Calculated properties

formula, case, functional, specific surface energy [J/m^2]
C11b MoSi2, "(001) facet, film 3.9 angstroms in thickness", DFT (PBE), 2.28